Crystal  Space group  System  Functional  Remark  Result
amorphous Al₂O₃ capacitor with W(110) electrodes and 6.2 excess O atoms per nm²  -  Al atom (bonded to 4 O at 1.75 to 1.78 Å; 3.0 Å into the amorphous Al2O3 from the electrode's outer plane) in a stack  r2SCAN ΔSCF  atoms' shifts narrowly missed their lab check; one small model of the interface; the stack has a lower, rebuilt form; the shift's zero is unsure by a few tenths of an eV; the frozen core made Al's shifts 12% off in test molecules  Al 2p BE shift (reference: mean peak position in amorphous Al₂O₃, 3–5.5 Å from the metal) -0.05 eV
GeAsSe  Pnna  point defect Pᵢ, Δμ_i = 0 for all elements, relative to the elemental phases  r2SCAN+rVV10 with HSE06 band edges  a lower state may be missing; not checked against measurements  formation energy (E_F = E_g/2) 1.76 eV; most stable charge state with the Fermi level at midgap -1 e
InGaZnO₄ (amorphous, low density, 4.75 g/cm³)  -  O atom (bonded to 1 In, 1 Ga and 1 Zn; 3.41 Å from the defect) at interstitial H (charge -1; as H on metal; nearest metals Ga at 1.5 Å, In at 3.0 Å, Ga at 3.2 Å, Ga at 3.4 Å and Ga at 3.5 Å)  HSE06 on r2SCAN geometries  such values missed their lab check; a learned potential made the glass; usually not the lowest form at this charge; the sign means little, as η is near 1  ¹⁷O C_Q -3.93 MHz
Sn-substituted HfO₂ (monoclinic, P21/c) with a Sn cation fraction of 6.25%  -  in-plane lattice fixed to the polar phase's (001) plane at +2% biaxial strain, most stable orientation of this phase, one Hf₃₀Sn₂O₆₄ special quasirandom structure  r²SCAN  not checked against measurements  average clamped static dielectric constant 17.8; ε_r,⊥ (static, clamped), long axis and twofold axis in the film's plane 20.4; one third of the trace of the optical dielectric tensor 4.53; ε_min^S (static, smallest principal value) 14.7; median principal value of the static relative permittivity tensor, constant strain 18.1; maximum principal value of the clamped static dielectric tensor (constant strain) 20.5